First-principles data

Compound; Symmetry; System; Theory; Volume per atom [Å3/atom]
SnRu₃YSi; No. 187; +1.2% (0001) biaxial strain; PBE; 18.4